DFT results

As2 B3 P1 (Imm2)
functional: WC
calculated band-gap energy: 1.2 eV